Computed values

compound	space group	method	result
NiVAs	Pnma	r²SCAN	density 7.72 g/cm³; energy above competing phases -22 meV/atom; cohesive energy 4.57 eV/atom; states at Fermi level 0.41 per eV per atom
MnS4	P1	GGA-PBE	density 2.15 g/cm³; energy above competing phases 6 meV/atom; cohesive energy 3.57 eV/atom
Al2Au2Sr	P4/nmm	GGA-PBE	density 8.18 g/cm³; energy above competing phases -20 meV/atom; cohesive energy 3.57 eV/atom; states at Fermi level 0.48 per eV per atom
CrRaF6	R-3m	r²SCAN+rVV10	density 5.65 g/cm³; energy above competing phases -118 meV/atom; cohesive energy 4.76 eV/atom
CoBiO3	P21/c	r²SCAN+U	density 9.20 g/cm³; energy above competing phases 102 meV/atom; states at Fermi level 0.47 per eV per atom
LiBrO4	I-4	r²SCAN	density 2.48 g/cm³; cohesive energy 2.71 eV/atom
CuLiNa2S2	Ibam	GGA-PBE	density 2.89 g/cm³; energy above competing phases 30 meV/atom; cohesive energy 3.17 eV/atom
SrB2C4	Amm2	r²SCAN	density 3.03 g/cm³; energy above competing phases -32 meV/atom; cohesive energy 6.68 eV/atom